* Y5Ni6In11 (Cmmm): r²SCAN per-atom electron population of the occupied In(5p) states 2.3, barycentre of the filled part of the In 5p band referenced to the Fermi energy -3.19 eV
* monoclinic C₁₄H₉BrN₂ (P2₁): r2SCAN+rVV10 per-atom electron population of the occupied Br(4p) states 5.0, Br 4p-band center vs. VBM (occupied states) -2.39 eV
* hexagonal Hf₃NiBe₂Al₃ (P-62m): r²SCAN ρλ figure of merit along the worst transport axis 22.9 ×10⁻¹⁶ Ω m²
* ZrTi2Ga5 (I4/mmm): r²SCAN minimum Ti–Ga interatomic distance 2.70 Å, minimum Zr–Ga interatomic distance 2.80 Å
* monoclinic ordered CaHf₀.₅Zr₀.₅O₃ (P2₁/c): r²SCAN modulus of rigidity 97.2 GPa, modulus of elasticity in tension 244 GPa, ν 0.26, volumetric mass density 5.79 g cm⁻³, B 166 GPa, universal anisotropy index A^U 0.06
* monoclinic Cu₂ZnSnTe₂Se₂ (C2): HSE06 + spin-orbit coupling effective mass of electrons 0.12 m_0
* cubic Ni₈IrS₈ (Fm-3m): r²SCAN enthalpy of formation -0.5 eV/atom
* triclinic C₁₈H₁₂F₃NO₃ (P-1): r2SCAN+rVV10 enthalpy of formation -0.3 eV/atom
* C10H12N2O4Zn (P2/c): r2SCAN+rVV10 modulus of rigidity 8.7 GPa, modulus of elasticity in tension 23.0 GPa, ν 0.31, volumetric mass density 1.91 g cm⁻³, B 18.2 GPa, universal anisotropy index A^U 4.5
* LiNd6O4(BO3)3F2 (C2/c): r²SCAN minimum B–O interatomic distance 1.35 Å, minimum Li–O interatomic distance 2.01 Å, minimum Nd–O interatomic distance 2.36 Å, minimum Nd–F interatomic distance 2.44 Å
* monoclinic Zr₃FeIr₂Ga₂Al (Cm), Mössbauer hyperfine parameters of 193Ir: r²SCAN average isomer shift relative to Ir metal 1.28 mm/s
* TlPd2F5 (Imma): r²SCAN enthalpy of formation -1.6 eV/atom
* Li3SrVN3 (R-3): r²SCAN energy offset between the first and second valence bands 0.17 eV
* triclinic Li₇Nb₈O₂₄ (P1): r²SCAN bulk modulus divided by modulus of rigidity 1.69, longitudinal sound velocity 6.53 km s⁻¹, shear wave velocity 3.76 km s⁻¹, average speed of sound 4.17 km s⁻¹, T_D 560 K, minimal lattice thermal conductivity (k_min) 1.6 W/mK
* BaCaBi (P4/nmm): r2SCAN+rVV10 interband contribution to ε_2 at 0.5 eV 14, interband contribution to ε_2 at 0.75 eV 7.2, interband contribution to ε_2 at 1 eV 4.0, interband contribution to ε_2 at 1.25 eV 5.3, interband contribution to ε_2 at 1.5 eV 5.7, interband contribution to ε_2 at 2 eV 5.2
* tetragonal Sc₂MgRh₂ (P4/mbm): r²SCAN interband contribution to ε_2 at 3 eV 12, interband contribution to ε_2 at 5 eV 9.7
* orthorhombic Ca₂HfO₄ (Pbam): r²SCAN hole effective mass along [010] 2.0 m_0, effective hole mass along the crystallographic c axis 2.5 m_0, hole eff. mass (a direction) 5.2 m_0
* Ti4Sb3 (I-43d): r²SCAN unsigned quadrupole coupling constant (QCC) of Sb 25.6 MHz, Sb NQR frequency ν_NQR (highest line) 7.68 MHz
* LaRhAs2 (R-3m): r²SCAN DOS at the Fermi level 0.046 per eV per atom
* rhombohedral Ce₄Si₃S₁₂ (R3c): r²SCAN effective hole mass along the crystallographic c axis 16 m_0
* monoclinic Ag₃Cr(PO₄)₂ (C2/m): r2SCAN+U mean Cr spin magnetic moment including the spin polarization it induces 3 μ_B
* rhombohedral KCeON (R3m): r²SCAN zz component of the O electric-field-gradient tensor in its principal axis system 0.71 ×10²¹ V/m², EFG asymmetry parameter η at the O site 0.00, unsigned quadrupole coupling constant (QCC) of O 0.441 MHz, O NQR frequency ν_NQR (highest line) 0.132 MHz, zz component of the N electric-field-gradient tensor in its principal axis system 1.56 ×10²¹ V/m², EFG asymmetry parameter η at the N site 0.00
* trigonal C₁₀H₈N₄S (P3₂21): r2SCAN+rVV10 shifted to the HSE06 gap RI (long-wavelength limit) 1.80, high-frequency dielectric constant ε_∞ 3.23, index of refraction at 589 nm 1.84, zero-frequency electronic birefringence Δn(0) 0.024, birefringence value (Δn) at λ = 589 nm 0.026, Abbe value 28
* orthorhombic CsTlAg₂I₄ (I222): r2SCAN+rVV10 volume 40 Å3/atom